non-crystalline In–Ga–Zn oxide with [In]:[Ga]:[Zn] = 1:1:2, Zn atom (with a share of the trapped electrons; neighbours O at 1.95, 2.00 and 2.13 Å; nearest metal Zn at 2.49 Å; 1.78 Å from the defect) at an O vacancy (charge 0; the missing O was bonded to 1 In, 1 Ga and 2 Zn; nearest metals Zn at 1.8 Å, In at 1.9 Å, Zn at 1.9 Å, Ga at 2.5 Å and Zn at 3.4 Å); LAK on r2SCAN geometries (remark: such values missed their lab check; a learned potential made the glass); quadrupole coupling C_Q of ⁶⁷Zn 19.4 MHz; field-gradient asymmetry η 0.25
fluorinated ZnO(10-10) surface of wurtzite, 11.9 F per nm², Ti atom (in Cl3Ti; bonded to 3 Cl, and to O and F of the surface) of reacted TiCl4 (split into Cl3Ti (on F, O and Zn) and Cl (on Zn)), coverage 0.75 per nm²; r2SCAN on r2SCAN+rVV10 geometries (remark: the surface is metastable, as it has a lower form; other products may be lower); Bader charge of Ti (ground state) 2.15 e
gas-phase protolysis TaH3Cp2 + HBr → TaH3CpBr + CpH; r2SCAN-D4 on a saddle from the learned potential OrbMol-v2 (remark: not checked against measurements; DFT didn't confirm this saddle); transition-state electronic energy relative to the separated reactants (singlet path, step 1 of 2) 87.7 kJ/mol; transition-state electronic energy relative to the separated reactants (singlet path, step 2 of 2) 131.1 kJ/mol
In-Ga-O in the amorphous phase (In:Ga at. ratio 1:5), Ga atom (bonded to 4 O at 1.83 to 1.91 Å) (the higher in coupling of 2 such), defect-free, quenched sample 5; DFT-r2SCAN (remark: such values missed their lab check; a learned potential made the glass); quadrupole coupling C_Q of ⁷¹Ga 16.8 MHz; field-gradient asymmetry η 0.86
GeO2/Ge(001), Ge atom (bonded to 1 F at 1.73 Å, 1 O at 1.74 Å and 2 Ge at 2.43 to 2.47 Å; bonded to the added F; 0.9 Å into the Ge from the interface) at a Ge dangling bond (backed by two Ge and one O) with added F (charge 0; 0.1 Å into the Ge from the interface) in a stack; HSE06 ΔSCF (remark: atoms' shifts narrowly missed their lab check; one small model of the interface); core-level Ge 2p binding-energy shift (relative to the mean line inside the Ge without the defect) 0.95 eV
NH3 adsorbed on a (10-15) ruthenium surface already carrying 1.8 acetylacetonate groups per square nanometer, 1.69 nm² cell, acac: acetylacetonate; RPBE//rev-vdW-DF2 (remark: the same calculation in rev-vdW-DF2 missed its lab check on clean surfaces); adsorption energy (negative if bound) -0.85 eV
NH2/NH-terminated a-Si3N4 (4.3 NH2 nm⁻², 4.3 NH nm⁻²), etch step (*N)2SiF2 + HF(g) → (*N)SiF3 + *NH (HF breaking the Si-N back bond; once the site has reacted with 1 HF), at the Si that starts bonded to F at 1.59, F at 1.60, N at 1.72 and N at 1.73 Å, whose 1.72 Å bond breaks, 1.16 nm² cell; HSE06-D3(BJ)//r2SCAN+rVV10 (remark: not checked against measurements; one patch of a glass that a learned potential made; one site of one small amorphous model; the surface is metastable, as it has a lower form); adsorption energy before reaction (negative if bound) -0.76 eV; reaction energy (from the separated reactants to the product, at the best site found) -1.39 eV
amorphous Ga2O3, Ga atom (neighbours O at 1.77, 1.87, 1.88 and 1.89 Å; nearest metal Ga at 2.79 Å; 7.16 Å from the defect) at an O vacancy holding one H (charge 0; as H on metal; the missing O was bonded to 3 Ga; nearest metals Ga at 2.0 Å, Ga at 2.1 Å, Ga at 2.1 Å, Ga at 3.0 Å and Ga at 3.2 Å); LAK on r2SCAN geometries (remark: a learned potential made the glass; this form is never the stable one in HSE06); net s spin on the atom (in its PAW sphere) 0.002 electrons; net p spin on the atom (in its PAW sphere) 0.002 electrons; net d spin on the atom (in its PAW sphere) 0.001 electrons
ZrBr4* + SiI3* → ZrBr3* + SiBrI3* on Si-terminated ZrSi2(021), indexed in the c < a < b setting; harmonic transition-state theory on rev-vdW-DF2 (remark: this method missed its lab check on barriers; only an estimate, as no saddle converged); log10 of the forward rate constant in s⁻¹ (200 °C, per site at unit coverages) 5.4; log10 of the forward rate constant in s⁻¹ (300 °C, per site at unit coverages) 6.9; log10 of the forward rate constant in s⁻¹ (400 °C, per site at unit coverages) 8.0
(0001) LaF3, ligand transfer F* + AlCl2(CH3) → Cl* + AlFCl(CH3), which hands Cl to a top La atom (originally bonded to 9 F), 1.33 nm² cell; HSE06-D3(BJ)//r2SCAN+rVV10 (remark: not checked against measurements); adsorption energy before reaction (negative if bound) -2.32 eV
thermal ALD of MoSi2 on Mo/Si-terminated tetragonal MoSi2(110) from MoBr4, then SiH3N(CH3)2, doses: 10 Pa for 2 s then 100 Pa for 10 s, with 5 s purges; a mean-field microkinetic model on rev-vdW-DF2 (worse than guessing on published processes) (remark: this model missed its lab check; growth from the precursor alone may be false; saturation is unsure, as dense layers rebuild the surface; no growth of MoSi2; that may be false, as this functional puts deposition too far uphill; not yet steady); net Mo growth per cycle (100 °C) 0.00 atoms/nm²; net Si growth per cycle (100 °C) 0.00 atoms/nm²
self-standing CeO2(100) film of 6 cationic layers derived from the bulk Fm-3m fluorite structure, at +2% biaxial strain, bare; r2SCAN+rVV10 (remark: not checked against measurements); spacing between cation layers 1 and 2 (counted from the surface, mean of both faces) 2.714 Å; spacing between cation layers 2 and 3 (counted from the surface, mean of both faces) 2.696 Å; spacing between cation layers 3 and 4 (counted from the surface, mean of both faces) 2.691 Å
Ni–ligand bond scission in Ni(CH3C(CH2)CH3)* forming Ni* and CH3C(CH2)CH3* on NiAl(100) with Al termination; harmonic transition-state theory on r2SCAN+rVV10//rev-vdW-DF2 (remark: the same calculation in rev-vdW-DF2 missed its lab check on barriers; the barrier may be too low, as DFT didn't follow the whole path); log10 of the forward rate constant in s⁻¹ (200 °C) 3.1; log10 of the forward rate constant in s⁻¹ (300 °C) 4.7; log10 of the forward rate constant in s⁻¹ (400 °C) 5.9; log10 of the backward rate constant in s⁻¹ (300 °C, per site at unit coverages) 6.5
NTa [P-6m2], vanadium substituting for Ta; RPBE on r2SCAN geometries (remark: not checked against measurements); solution energy (against bulk V and bulk Ta) 0.19 eV
hydroxylated (-111) facet of m-HfO2 bearing 2.3 terminal and 2.3 bridging OH groups plus 2.3 adsorbed H2O per nm², O atom (in C5H7O2; bonded to C, and to Hf of the surface) of reacted acetylacetone (enol) (split into C5H7O2 (on Hf) and H (on O)), coverage 0.76 per nm²; r2SCAN ΔSCF on r2SCAN+rVV10 geometries (remark: its lab check passed, but had no case like this; other products may be lower); core-level O 1s binding energy (from the vacuum level of the adsorbate-free surface, calibrated to one measured line) 536.39 eV; core-level O 1s binding-energy shift (relative to the substrate's own line) 1.65 eV; initial-state part of the O 1s shift (relative to the substrate's own line) 0.92 eV; final-state (screening) part of the O 1s shift (relative to the substrate's own line) 0.73 eV
CV [Fm-3m], O in an interstitial position (O(i)), most stable site, O takes a site of C and pushes that atom out, O next to 6 V and 1 C, host C displaced off the lattice sites; DFT-r2SCAN (remark: run without spin, though r2SCAN would give the crystal moments); vibrational energy ħω of O in the fixed host (lowest of three modes) 39 meV; vibrational energy ħω of O in the fixed host (middle of three modes) 39 meV; vibrational energy ħω of O in the fixed host (highest of three modes) 50 meV
(Ca, Hf) co-substituted perovskite SrTiO3 (4 Ca on Sr sites and 4 Hf on Ti sites per 8 formula units), one quasi-random cell, stress-free; r2SCAN+rVV10 (remark: not checked against measurements; the perovskite cell's tilts and polarity may come from its cation order); energy relative to 0.5 perovskite SrTiO3 + 0.5 perovskite CaHfO3 145.0 meV per formula unit
otherwise clean InAs(001)-β2(2×4) surface, reaction CH3* → CH3(g) (desorption of a radical) at a surface As atom, a neighbouring As bears nothing, the dimer is a top one, 2.96 nm² cell; r2SCAN+rVV10 (remark: not checked against measurements); desorption energy 1.53 eV
diamond cubic Si [Fd-3m], Zn on Si's site next to interstitial Cr, in its lowest form at each charge; DFT-r2SCAN; lowest principal value of the elastic dipole (positive if it expands the crystal) (charge +1, Fermi level at the valence band top) 1.8 eV; middle principal value of the elastic dipole (positive if it expands the crystal) (charge +1, Fermi level at the valence band top) 1.8 eV; highest principal value of the elastic dipole (positive if it expands the crystal) (charge +1, Fermi level at the valence band top) 9.6 eV
SiH3Cl* → SiH3* + Cl* over Si-terminated TaSi2(10-12) in the presence of 3.9 N(CH3)2 per nm², 1.53 nm² cell; harmonic transition-state theory on optB88-vdW//rev-vdW-DF2 (remark: the same calculation in rev-vdW-DF2 missed its lab check on clean surfaces' barriers; the layer rearranges into a higher form than its reference, and a lower one may exist); log10 of the reaction probability per collision from the gas (300 °C, if the layer doesn't block it) -10.6
S substituting for Al at the coincidence interface of Al3Sc(111) with N-terminated wurtzite AlN(000-1), one solute atom per 1.16 nm², matched at 4:13 surface cells, rotated by 13.9°, AlN strained by 3.2% and 3.2%; RPBE (remark: not checked against measurements; an idealized interface, with no sites tried inside the AlN; the solute relaxes over 1 Å off that site); segregation energy from a substitutional site in bulk Al3Sc (negative if bound) (most stable site) -1.70 eV
interstitial O in a non-crystalline In-Ga-Zn mixed oxide (In:Ga:Zn = 2:1:2 by moles of metal), at a site where it rests at charge 0 as a peroxide ion, with O bonded to Zn at 2.10 Å, In at 2.20 Å, In at 2.23 Å, and O bonded to In at 2.30 Å, In at 2.41 Å, In at 2.44 Å, Fermi level at the conduction band minimum, against ½O2; HISS (remark: a learned potential made the glass; not checked against measurements, and a related check on crystals missed; one site in one model); formation energy (charge 0) 1.10 eV; formation energy (charge -2) -1.59 eV
wurtzite Zn0.67Mg0.33O doped with Li on 8.33% of cation sites and charge-compensated by vacancies on 4.17% of the O sites, stress-free, one quasi-random Zn28Mg16Li4O46 cell, uniform polarization reversal through the layered hexagonal structure; HSE06 on r2SCAN+rVV10 geometries; calculated band gap (at the transition state) 3.07 eV
single Ru adatom on Cu(110) with both in-plane lattice constants reduced by 1.5%; DFT-PBEsol (remark: not checked against measurements); barrier for exchange with a surface atom 0.277 eV